Relaxed structures from a DFT study of these cases:
- P on Si's site with added H near the interface of nitrided SiO2 on the polar faces of 4H-SiC
- P on Si's site near the interface of nitrided SiO2 on the polar faces of 4H-SiC

They can include metastable forms and reference structures, such as a clean host or a free molecule. Learned potentials proposed many of the starting structures, and made any amorphous part.

A periodic cell (C83H4N13O62PSi121, charge +1, net moment 1 μB), relaxed in r2SCAN:
284
Lattice="11.0972 0 0 -0.4268 11.089 0 -0.4669 -0.38 26.8402" pbc="T T T"
C 7.985 0.695 0.543
C 2.026 2.052 0.712
C 3.285 7.281 0.691
C 0.207 7.94 0.685
C 10.129 2.932 0.796
C 6.341 6.506 0.753
N 5.004 1.37 0.925
C 1.214 5.05 0.865
N 8.374 8.778 0.888
N 5.405 9.559 0.867
N 2.448 10.242 0.942
N 10.542 10.963 0.899
N 7.094 3.6 0.975
N 4.193 4.277 0.974
N 9.25 5.815 1.01
Si 7.103 10 1.248
Si 9.727 1.128 1.303
Si 6.681 1.894 1.348
Si 5.027 7.844 1.273
Si 1.992 8.543 1.327
Si 10.045 9.28 1.291
Si 1.575 0.317 1.354
Si 3.756 2.581 1.357
Si 0.763 3.324 1.422
Si 8.777 4.127 1.429
Si 5.842 4.769 1.433
Si 2.944 5.507 1.423
Si 8.049 7.067 1.4
Si 4.138 10.75 1.356
Si -0.159 6.241 1.464
C 1.576 0.371 3.249
C 9.682 1.125 3.214
C 6.709 1.848 3.245
C 4.992 7.763 3.196
C 1.991 8.489 3.229
C 10.124 9.23 3.211
C 7.128 10.02 3.185
C 4.14 10.725 3.248
C 3.711 2.584 3.259
C 0.744 3.326 3.294
C 8.831 4.079 3.301
C 5.855 4.819 3.304
C 2.881 5.555 3.296
C -0.12 6.278 3.32
C 7.981 7.047 3.28
Si 8.837 10.479 3.84
Si 6.275 0.131 3.871
Si 3.286 0.862 3.883
Si 0.298 1.597 3.879
Si 8.407 2.344 3.886
Si 5.423 3.081 3.895
Si 2.451 3.821 3.909
Si 10.547 4.552 3.921
Si 7.557 5.319 3.919
Si 4.582 6.053 3.9
Si 1.59 6.778 3.905
Si 9.69 7.529 3.903
Si 6.699 8.287 3.852
Si 3.709 8.997 3.855
Si 0.72 9.731 3.866
C 6.273 0.128 5.779
C 3.288 0.866 5.785
C 0.298 1.6 5.779
C 8.412 2.341 5.787
C 5.427 3.084 5.79
C 2.444 3.826 5.801
C 10.549 4.559 5.809
C 7.559 5.313 5.806
C 4.577 6.052 5.794
C 1.586 6.783 5.802
C 9.69 7.527 5.798
C 6.695 8.27 5.765
C 3.71 8.995 5.769
C 0.725 9.73 5.772
C 8.836 10.472 5.755
Si 1.58 0.365 6.381
Si 9.689 1.101 6.391
Si 6.703 1.852 6.405
Si 3.722 2.592 6.407
Si 0.735 3.325 6.407
Si 8.834 4.073 6.406
Si 5.852 4.814 6.415
Si 2.872 5.554 6.414
Si -0.126 6.292 6.412
Si 7.979 7.039 6.412
Si 4.994 7.773 6.404
Si 2.006 8.507 6.41
Si 10.117 9.25 6.403
Si 7.126 9.985 6.39
Si 4.138 10.72 6.398
C 1.584 0.364 8.274
C 9.691 1.095 8.287
C 6.702 1.857 8.298
C 3.722 2.596 8.302
C 0.736 3.323 8.304
C 8.832 4.077 8.288
C 5.85 4.812 8.31
C 2.87 5.555 8.303
C -0.128 6.293 8.301
C 7.984 7.035 8.313
C 4.991 7.767 8.3
C 2.002 8.511 8.321
C 10.121 9.254 8.312
C 7.122 9.98 8.287
C 4.133 10.721 8.307
Si -0.105 -0.113 8.916
Si 7.972 0.613 8.909
Si 4.997 1.361 8.926
Si 2.024 2.07 8.888
Si 10.098 2.833 8.882
Si 7.135 3.585 8.934
Si 4.146 4.324 8.94
Si 1.161 5.072 8.912
Si 9.268 5.794 8.937
Si 6.273 6.54 8.936
Si 3.287 7.278 8.941
Si 0.292 8.009 8.948
Si 8.409 8.764 8.93
Si 5.414 9.483 8.926
Si 2.421 10.237 8.93
C 10.094 2.821 10.746
C 7.969 0.608 10.795
C 4.993 1.364 10.823
C 2.03 2.016 10.796
C 7.149 3.59 10.839
C 4.146 4.327 10.85
C 1.165 5.058 10.793
C 9.276 5.79 10.846
C 6.276 6.543 10.837
C 3.272 7.287 10.845
C 8.419 8.782 10.829
C 5.391 9.476 10.827
C -0.046 -0.09 10.865
C 0.28 8.002 10.862
C 2.379 10.271 10.882
Si 0.715 3.297 11.266
Si 9.674 1.122 11.399
Si 6.7 1.866 11.434
Si 7.995 7.04 11.442
Si 7.099 9.981 11.441
P 1.597 0.405 11.517
Si 3.731 2.602 11.469
Si 8.876 4.057 11.467
Si 5.875 4.819 11.482
Si 2.854 5.556 11.475
Si -0.119 6.258 11.504
Si 4.981 7.746 11.486
Si 1.972 8.489 11.494
Si 10.125 9.26 11.486
Si 4.149 10.733 11.456
C 0.764 3.29 13.012
C 9.447 1.038 13.214
C 6.648 1.88 13.303
C 8.008 7.048 13.305
C 7.052 9.947 13.328
C 4.156 10.705 13.334
C 1.657 0.425 13.438
C 3.718 2.637 13.362
C 8.936 4.03 13.404
C 5.925 4.835 13.395
C 2.866 5.562 13.385
C 4.961 7.717 13.408
C 1.967 8.499 13.368
C 10.11 9.313 13.383
C -0.111 6.258 13.456
Si 6.255 0.146 13.947
H 10.351 1.222 13.853
Si 8.345 2.342 13.92
Si 2.325 3.849 13.886
Si 7.684 5.324 13.944
Si 3.687 8.985 13.928
Si 8.71 10.46 13.926
Si 3.403 0.896 13.973
Si 5.434 3.137 13.995
Si -0.316 4.41 13.973
Si 9.684 7.58 13.969
Si 6.678 8.227 13.974
Si 4.575 5.975 14.051
Si 1.585 6.753 14.09
Si 0.718 9.749 14.071
Si 0.734 1.988 14.337
C 1.113 3.592 15.34
H 6.694 8.226 15.455
O 3.492 8.972 15.547
O 3.644 0.972 15.603
O 8.409 2.152 15.551
O 7.956 5.471 15.556
O 8.532 10.697 15.558
N 6.298 0.401 15.686
O 4.546 5.673 15.685
N 9.504 7.801 15.672
N 5.386 3.105 15.752
N 0.743 9.465 15.811
N 1.649 6.831 15.859
Si 7.925 0.725 16.196
Si 5.061 1.466 16.296
Si 2.143 8.471 16.303
H 1.228 3.651 16.421
Si 8.988 6.348 16.447
Si 5.019 4.501 16.738
O 10.367 5.474 16.687
Si -0.621 8.81 16.699
Si 0.624 6.282 17.177
O 6.133 5.189 17.701
O 0.044 7.716 17.709
O 7.919 0.847 17.77
O 3.926 3.933 17.832
O 8.226 6.8 17.765
O 2.603 8.459 17.825
O 9.764 9.721 17.824
O 4.894 1.512 17.905
Si 6.876 6.361 18.533
O 1.166 5.676 18.598
O 5.949 7.68 18.695
O 0.281 0.669 18.835
Si 3.999 2.592 18.762
O 2.512 2.005 18.969
Si 10.014 10.487 19.227
Si 7.622 0.383 19.286
O 6.025 10.343 19.33
Si 2.47 8.873 19.371
O 2.078 10.441 19.379
Si 1.72 0.757 19.583
O 9.003 -0.244 19.797
Si 5.534 8.84 19.753
O 7.439 5.806 19.932
Si 0.685 6.384 20.027
O 3.945 8.783 20.008
O 7.417 1.742 20.128
O 10.145 6.218 20.106
O 1.428 7.848 20.084
O 4.638 2.803 20.217
O -0.37 9.816 20.556
Si 8.81 5.521 20.752
O 8.934 3.894 20.863
O 6.231 8.442 21.147
O 1.415 0.874 21.182
Si 7.925 2.71 21.34
O 1.198 5.658 21.385
Si 5.135 2.613 21.744
Si 0.212 10.674 21.833
O 6.553 3.384 21.904
O 5.445 1.068 22.15
O 8.576 6.143 22.214
O 7.591 10.423 22.158
O 8.656 1.832 22.492
Si 6.605 9.201 22.509
O 3.988 3.114 22.749
O 10.524 0.034 22.777
O 1.267 9.9 22.791
Si 8.969 0.323 22.999
Si 1.299 5.779 22.991
O 5.306 9.803 23.252
O 2.355 6.916 23.44
Si 5.278 0.234 23.529
O 1.834 4.367 23.537
Si 7.731 6.607 23.49
O 7.338 8.161 23.459
O 6.398 5.702 23.661
O -0.093 6.122 23.728
O 3.717 0.226 23.861
Si 3.186 3.657 24.033
Si 2.039 10.352 24.152
O 8.619 0.008 24.567
O 4.593 7.312 24.706
O 6.135 0.865 24.775
O 4.2 4.675 24.778
Si 5.299 5.854 24.826
O 8.637 6.524 24.806
Si 2.995 7.519 24.787
O 2.577 9.055 24.928
O 1.507 0.123 25.122
O 2.647 2.531 25.066
Si 10.129 6.044 25.087
O -0.057 2.149 25.205
O 8.265 2.365 25.348
Si 7.597 0.862 25.505
O 9.986 4.463 25.461
Si 1.423 1.646 25.671
Si 9.733 2.905 25.814
O 2.521 6.697 26.117
O -0.288 7.136 26.117
O 6.136 5.847 26.206
H 0.791 4.677 26.615

A periodic cell (C83H4N13O62PSi121), relaxed in r2SCAN:
284
Lattice="11.0972 0 0 -0.4268 11.089 0 -0.4669 -0.38 26.8402" pbc="T T T"
C 7.981 0.711 0.531
C 2.018 2.068 0.71
C 6.335 6.527 0.749
C 3.281 7.296 0.685
C 0.203 7.959 0.676
C 10.123 2.95 0.788
N 4.999 1.387 0.91
C 1.21 5.068 0.853
N 8.368 8.795 0.876
N 5.4 9.575 0.855
N 2.444 10.259 0.931
N 10.537 10.98 0.886
N 7.087 3.619 0.959
N 4.187 4.295 0.963
N 9.244 5.835 0.996
Si 7.098 10.016 1.242
Si 1.57 0.333 1.35
Si 9.722 1.145 1.297
Si 6.675 1.913 1.335
Si 5.021 7.862 1.272
Si 1.989 8.56 1.32
Si 10.039 9.298 1.283
Si 4.134 10.767 1.348
Si 3.752 2.599 1.351
Si 0.757 3.343 1.416
Si 8.769 4.147 1.419
Si 5.835 4.788 1.426
Si 2.939 5.524 1.417
Si 8.043 7.086 1.396
Si -0.164 6.26 1.454
C 1.571 0.387 3.236
C 9.675 1.144 3.2
C 6.704 1.867 3.227
C 3.708 2.602 3.246
C 4.988 7.782 3.19
C 1.988 8.505 3.217
C 10.118 9.247 3.197
C 7.122 10.038 3.173
C 4.138 10.742 3.235
C 0.739 3.346 3.281
C 8.822 4.1 3.286
C 5.849 4.84 3.293
C 2.877 5.573 3.284
C -0.126 6.297 3.303
C 7.973 7.067 3.271
Si 8.83 10.496 3.832
Si 6.273 0.151 3.864
Si 3.283 0.879 3.873
Si 0.292 1.615 3.866
Si 8.398 2.365 3.875
Si 5.423 3.1 3.885
Si 2.448 3.839 3.9
Si 10.538 4.573 3.908
Si 7.549 5.34 3.914
Si 4.576 6.073 3.898
Si 1.584 6.793 3.895
Si 9.683 7.546 3.893
Si 6.692 8.308 3.852
Si 3.705 9.015 3.851
Si 0.715 9.745 3.855
C 0.719 9.742 5.749
C 8.828 10.489 5.74
C 6.275 0.15 5.766
C 3.288 0.884 5.763
C 0.291 1.619 5.754
C 8.401 2.365 5.768
C 5.431 3.106 5.773
C 2.442 3.844 5.784
C 10.537 4.582 5.785
C 7.548 5.336 5.798
C 4.572 6.074 5.79
C 1.579 6.795 5.784
C 9.679 7.541 5.778
C 6.687 8.294 5.765
C 3.705 9.014 5.76
Si 1.575 0.379 6.359
Si 9.679 1.125 6.369
Si 6.701 1.87 6.407
Si 3.729 2.611 6.386
Si 0.723 3.349 6.381
Si 8.824 4.095 6.398
Si 5.844 4.835 6.417
Si 2.867 5.572 6.41
Si -0.135 6.312 6.401
Si 7.971 7.061 6.412
Si 4.986 7.797 6.413
Si 1.999 8.517 6.396
Si 10.109 9.261 6.385
Si 7.122 10.01 6.399
Si 4.141 10.743 6.389
C 1.578 0.375 8.231
C 9.676 1.124 8.245
C 6.699 1.873 8.305
C 3.739 2.617 8.26
C 0.721 3.354 8.255
C 8.82 4.1 8.275
C 5.838 4.834 8.311
C 2.867 5.572 8.298
C -0.14 6.317 8.285
C 7.972 7.059 8.31
C 4.982 7.794 8.312
C 1.995 8.513 8.289
C 10.109 9.259 8.274
C 7.12 10.008 8.302
C 4.143 10.744 8.283
Si 2.03 2.107 8.807
Si -0.136 -0.1 8.859
Si 7.984 0.643 8.932
Si 4.987 1.378 8.935
Si 10.09 2.849 8.856
Si 7.123 3.604 8.934
Si 4.133 4.333 8.947
Si 1.152 5.097 8.892
Si 9.258 5.817 8.928
Si 6.262 6.562 8.946
Si 0.286 8.035 8.937
Si 8.408 8.787 8.938
Si 2.435 10.236 8.884
Si 3.275 7.295 8.956
Si 5.409 9.514 8.951
C -0.097 -0.085 10.744
C 2.039 2.07 10.651
C 10.086 2.848 10.713
C 8 0.648 10.838
C 4.982 1.379 10.848
C 7.13 3.609 10.831
C 1.153 5.092 10.766
C 9.261 5.816 10.832
C 6.261 6.564 10.846
C 8.419 8.806 10.845
C 2.406 10.254 10.777
C 4.124 4.325 10.868
C 3.258 7.3 10.874
C 0.275 8.031 10.855
C 5.39 9.513 10.867
Si 0.727 3.314 11.185
P 1.587 0.415 11.277
Si 9.732 1.161 11.448
Si 8.859 4.077 11.437
Si 7.985 7.066 11.447
Si 6.699 1.885 11.454
Si 3.683 2.589 11.498
Si 5.851 4.831 11.482
Si 2.83 5.555 11.499
Si -0.13 6.287 11.487
Si 4.97 7.773 11.508
Si 1.958 8.53 11.513
Si 10.138 9.301 11.494
Si 7.113 10.021 11.472
Si 4.108 10.756 11.503
C 0.748 3.258 12.921
H 1.525 0.447 13.092
C 6.683 1.895 13.327
C 7.993 7.072 13.315
C 9.749 1.18 13.351
C 3.658 2.594 13.442
C 8.898 4.063 13.355
C 5.889 4.841 13.392
C 2.814 5.522 13.432
C -0.136 6.265 13.432
C 4.956 7.741 13.432
C 1.939 8.535 13.419
C 10.138 9.337 13.427
C 7.107 10.026 13.363
C 4.087 10.741 13.427
Si 8.418 2.366 13.929
Si 2.199 3.76 13.925
Si -0.375 4.403 13.892
Si 7.649 5.337 13.927
Si 6.253 0.177 13.983
Si 5.423 3.137 14.013
Si 9.675 7.593 13.98
Si 6.691 8.278 13.987
Si 3.662 8.991 13.98
Si 8.819 10.566 13.963
Si 0.336 1.878 14.121
Si 4.543 5.977 14.062
Si 1.548 6.736 14.103
C 1.536 0.463 14.244
Si 3.321 0.909 14.255
Si 0.701 9.752 14.293
C 0.692 3.44 15.244
O 7.912 5.439 15.548
H 6.707 8.269 15.469
O 8.45 2.201 15.573
O 3.466 8.885 15.606
O 8.621 10.738 15.607
N 6.384 0.429 15.726
O 4.545 5.69 15.703
N 9.503 7.736 15.701
O 3.782 1.017 15.825
N 5.463 3.145 15.774
N 1.611 6.707 15.893
N 0.737 9.291 15.982
Si 8.006 0.762 16.215
H 0.671 3.482 16.331
Si 5.215 1.524 16.384
Si 8.96 6.283 16.448
Si 2.145 8.322 16.372
Si 5.018 4.516 16.745
O 10.309 5.386 16.739
Si 10.457 8.679 16.802
Si 0.583 6.164 17.212
O 7.993 0.884 17.795
O 3.907 3.92 17.815
O 6.099 5.191 17.753
O 8.213 6.759 17.77
O -0.005 7.571 17.814
O 2.65 8.233 17.883
O 9.718 9.604 17.906
O 5.107 1.613 18.004
O 1.149 5.564 18.637
Si 6.866 6.362 18.552
O 5.96 7.697 18.698
O 0.31 0.595 18.801
Si 4.043 2.602 18.767
O 2.602 1.886 18.904
Si 10.015 10.448 19.247
Si 7.647 0.407 19.294
O 2.069 10.325 19.304
O 6.059 10.353 19.33
Si 2.498 8.771 19.386
Si 1.768 0.668 19.516
O 9.032 -0.195 19.835
Si 5.559 8.854 19.758
O 7.425 5.825 19.963
Si 0.683 6.322 20.041
O 3.972 8.783 20.042
O 10.14 6.202 20.14
O 1.457 7.771 20.136
O 7.398 1.751 20.152
O 4.579 2.882 20.256
O -0.37 9.785 20.582
Si 8.797 5.526 20.772
O 8.914 3.9 20.883
O 1.484 0.816 21.122
O 6.275 8.455 21.144
Si 7.905 2.719 21.359
O 1.183 5.59 21.406
Si 5.109 2.643 21.759
Si 0.234 10.674 21.821
O 6.537 3.395 21.927
O 5.41 1.089 22.14
O 8.569 6.152 22.235
O 7.625 10.427 22.178
O 8.641 1.847 22.513
Si 6.623 9.215 22.511
O 10.556 0.1 22.75
O 3.975 3.135 22.783
O 1.266 9.904 22.805
Si 8.996 0.345 23.004
Si 1.283 5.771 23.004
O 5.309 9.82 23.221
O 2.338 6.92 23.432
Si 5.277 0.245 23.517
Si 7.72 6.618 23.504
O 7.327 8.172 23.48
O 1.817 4.378 23.6
O 6.387 5.711 23.663
O -0.111 6.138 23.725
O 3.722 0.225 23.881
Si 3.179 3.671 24.068
Si 2.036 10.36 24.163
O 8.656 0.026 24.574
O 4.58 7.325 24.682
O 6.155 0.868 24.75
O 4.197 4.689 24.805
Si 5.291 5.873 24.828
O 8.624 6.535 24.822
Si 2.982 7.523 24.779
O 2.564 9.057 24.935
O 1.5 0.134 25.124
O 2.654 2.53 25.086
Si 10.12 6.058 25.089
O -0.057 2.164 25.199
O 8.264 2.381 25.339
Si 7.609 0.872 25.498
O 9.983 4.475 25.452
Si 1.417 1.655 25.679
Si 9.731 2.919 25.81
O 2.522 6.699 26.109
O -0.289 7.155 26.107
O 6.134 5.886 26.2
H 0.791 4.694 26.603

A periodic cell (C83H4N13O62PSi121, charge +1, net moment 1 μB), relaxed in r2SCAN:
284
Lattice="11.0972 0 0 -0.4268 11.089 0 -0.4669 -0.38 26.8402" pbc="T T T"
C 7.992 0.695 0.548
C 2.033 2.052 0.715
C 3.292 7.279 0.694
C 0.213 7.939 0.686
C 10.136 2.932 0.799
C 6.348 6.504 0.754
N 5.013 1.369 0.928
C 1.222 5.049 0.866
N 8.382 8.777 0.889
N 5.413 9.557 0.868
N 2.457 10.241 0.945
N 10.55 10.962 0.901
N 7.102 3.598 0.978
N 4.201 4.275 0.976
N 9.257 5.814 1.011
Si 7.111 9.999 1.25
Si 9.736 1.128 1.306
Si 5.035 7.842 1.274
Si 2.001 8.541 1.328
Si 10.053 9.28 1.293
Si 1.584 0.316 1.356
Si 6.688 1.893 1.352
Si 3.764 2.579 1.359
Si 0.771 3.323 1.425
Si 8.784 4.126 1.432
Si 5.85 4.767 1.436
Si 2.952 5.505 1.424
Si 8.056 7.066 1.401
Si 4.147 10.749 1.358
Si -0.151 6.24 1.464
C 9.692 1.124 3.216
C 6.718 1.847 3.248
C 5.002 7.761 3.197
C 2 8.486 3.23
C 10.133 9.229 3.212
C 7.138 10.019 3.186
C 4.151 10.723 3.25
C 1.586 0.369 3.251
C 3.721 2.581 3.262
C 0.754 3.324 3.296
C 8.84 4.077 3.304
C 5.864 4.816 3.307
C 2.89 5.552 3.296
C -0.111 6.276 3.32
C 7.989 7.046 3.281
Si 8.846 10.477 3.841
Si 6.286 0.13 3.873
Si 3.296 0.859 3.886
Si 0.307 1.595 3.881
Si 8.415 2.342 3.889
Si 5.433 3.078 3.899
Si 2.461 3.817 3.911
Si 10.556 4.55 3.922
Si 7.565 5.317 3.921
Si 4.591 6.051 3.902
Si 1.599 6.774 3.903
Si 9.699 7.527 3.903
Si 6.708 8.287 3.854
Si 3.72 8.994 3.855
Si 0.73 9.728 3.867
C 6.288 0.127 5.78
C 3.3 0.861 5.787
C 0.309 1.596 5.781
C 8.422 2.339 5.79
C 5.439 3.08 5.796
C 2.455 3.82 5.802
C 10.559 4.555 5.809
C 7.567 5.312 5.807
C 4.588 6.05 5.795
C 1.597 6.776 5.798
C 9.7 7.525 5.797
C 6.706 8.271 5.768
C 3.723 8.992 5.768
C 0.738 9.725 5.771
C 8.847 10.47 5.756
Si 1.592 0.36 6.382
Si 9.7 1.099 6.392
Si 6.716 1.847 6.413
Si 3.733 2.587 6.41
Si 0.745 3.322 6.409
Si 8.843 4.072 6.407
Si 5.86 4.812 6.418
Si 2.884 5.549 6.412
Si -0.116 6.29 6.409
Si 7.988 7.039 6.411
Si 5.006 7.771 6.406
Si 2.02 8.499 6.404
Si 10.128 9.248 6.401
Si 7.139 9.988 6.397
Si 4.155 10.717 6.397
C 1.598 0.353 8.275
C 9.704 1.097 8.286
C 6.717 1.851 8.312
C 3.734 2.587 8.306
C 0.746 3.319 8.305
C 8.838 4.078 8.287
C 5.855 4.808 8.313
C 2.883 5.545 8.301
C -0.118 6.292 8.296
C 7.992 7.036 8.311
C 5.005 7.764 8.303
C 2.02 8.496 8.31
C 10.133 9.254 8.307
C 7.141 9.986 8.298
C 4.156 10.715 8.304
Si -0.1 -0.112 8.915
Si 7.999 0.618 8.936
Si 5.009 1.355 8.935
Si 2.035 2.062 8.887
Si 10.103 2.833 8.88
Si 7.14 3.584 8.936
Si 4.152 4.314 8.948
Si 1.173 5.072 8.907
Si 9.276 5.797 8.93
Si 6.283 6.534 8.937
Si 3.303 7.263 8.941
Si 0.306 8.011 8.936
Si 8.423 8.764 8.931
Si 5.437 9.48 8.932
Si 2.448 10.218 8.908
C 10.088 2.839 10.738
C 8.016 0.626 10.841
C 5.003 1.356 10.838
C 2.031 1.996 10.797
C 7.143 3.592 10.836
C 1.17 5.062 10.785
C 9.278 5.802 10.834
C 6.285 6.534 10.837
C 3.295 7.256 10.849
C 0.296 8.012 10.845
C 8.434 8.785 10.829
C 5.428 9.471 10.836
C 2.421 10.233 10.838
C -0.04 -0.086 10.864
C 4.143 4.307 10.862
Si 0.709 3.301 11.245
P 1.633 0.337 11.447
Si 6.713 1.871 11.448
Si 7.999 7.049 11.437
Si 9.722 1.171 11.479
Si 3.718 2.585 11.488
Si 8.86 4.076 11.453
Si 5.868 4.812 11.486
Si 2.851 5.525 11.501
Si -0.117 6.278 11.48
Si 5.001 7.737 11.489
Si 1.999 8.456 11.475
Si 10.136 9.265 11.479
Si 7.137 9.997 11.461
Si 4.178 10.716 11.455
C 0.682 3.317 12.984
C 1.8 0.168 13.268
C 6.654 1.893 13.316
C 8 7.075 13.3
C 2.015 8.41 13.348
C 7.138 10.011 13.347
C 4.2 10.676 13.334
C 9.663 1.222 13.363
C 3.658 2.598 13.395
C 8.881 4.091 13.378
C 5.895 4.829 13.402
C 2.829 5.483 13.432
C -0.132 6.323 13.417
C 4.988 7.706 13.409
C 10.128 9.338 13.378
H 1.058 0.807 13.821
Si 8.345 2.397 13.938
Si 2.179 3.758 13.941
Si -0.405 4.529 13.909
Si 7.642 5.362 13.944
Si 3.715 8.952 13.923
Si 6.287 0.154 13.954
Si 3.42 0.838 13.964
Si 5.399 3.131 14.01
Si 9.666 7.62 13.961
Si 6.707 8.271 13.977
Si 0.771 9.62 14.016
Si 8.815 10.585 13.97
Si 4.551 5.956 14.066
Si 1.582 6.709 14.093
Si 0.072 2.131 14.274
C 0.664 3.667 15.309
H 6.706 8.267 15.457
O 3.51 8.92 15.541
O 3.629 0.919 15.596
O 8.361 2.219 15.58
O 7.927 5.518 15.554
O 8.551 10.767 15.598
N 6.296 0.411 15.694
O 4.54 5.676 15.703
N 9.501 7.843 15.667
N 5.346 3.096 15.764
N 0.78 9.443 15.767
N 1.621 6.801 15.864
Si 7.91 0.772 16.217
Si 5.031 1.449 16.297
Si 2.157 8.434 16.301
H 0.647 3.718 16.393
Si 8.93 6.417 16.46
Si -0.594 8.842 16.68
Si 5.001 4.499 16.753
O 10.279 5.54 16.779
Si 0.582 6.299 17.194
O 6.119 5.187 17.714
O 8.125 6.913 17.739
O 0.061 7.761 17.708
O 7.892 0.886 17.791
O 3.91 3.934 17.848
O 2.624 8.43 17.823
O 9.828 9.787 17.795
O 4.852 1.498 17.904
Si 6.823 6.39 18.539
O 1.144 5.689 18.604
O 5.846 7.668 18.734
Si 3.974 2.587 18.767
O 0.205 0.748 18.914
O 2.481 2.02 18.978
Si 9.995 10.505 19.235
Si 7.592 0.37 19.289
O 1.986 10.444 19.287
O 5.973 10.354 19.316
Si 2.428 8.889 19.353
Si 1.683 0.775 19.587
Si 5.473 8.863 19.77
O 8.521 10.759 19.768
O 7.436 5.834 19.917
Si 0.669 6.394 20.033
O 3.885 8.853 20.04
O 10.129 6.229 20.105
O 1.399 7.863 20.082
O 7.419 1.717 20.155
O 4.628 2.78 20.218
O -0.389 9.833 20.566
Si 8.796 5.526 20.742
O 8.913 3.898 20.845
O 1.456 0.851 21.201
O 6.191 8.476 21.156
Si 7.917 2.713 21.346
O 1.188 5.67 21.388
Si 5.127 2.606 21.746
Si 0.211 10.674 21.845
O 6.542 3.385 21.899
O 5.442 1.067 22.166
O 8.568 6.131 22.213
O 7.591 10.438 22.164
O 8.655 1.85 22.506
Si 6.603 9.217 22.516
O 3.979 3.114 22.747
O 10.525 0.059 22.779
O 1.25 9.886 22.811
Si 8.968 0.338 23.006
Si 1.296 5.784 22.995
O 5.319 9.812 23.289
O 2.357 6.917 23.444
O 7.348 8.163 23.441
Si 5.276 0.239 23.55
O 1.829 4.37 23.537
Si 7.73 6.608 23.488
O 6.395 5.706 23.661
O -0.096 6.13 23.73
O 3.711 0.22 23.869
Si 3.181 3.659 24.032
Si 2.033 10.346 24.163
O 8.616 0.016 24.572
O 4.595 7.313 24.714
O 6.129 0.881 24.793
O 4.197 4.676 24.776
Si 5.299 5.854 24.829
O 8.635 6.526 24.805
Si 2.996 7.517 24.793
O 2.575 9.051 24.94
O 1.504 0.122 25.131
O 2.646 2.532 25.065
Si 10.127 6.048 25.089
O -0.054 2.152 25.208
O 8.268 2.371 25.355
Si 7.596 0.87 25.514
O 9.99 4.466 25.463
Si 1.425 1.647 25.675
Si 9.737 2.908 25.818
O 2.524 6.691 26.12
O -0.287 7.139 26.119
O 6.137 5.84 26.207
H 0.798 4.675 26.616
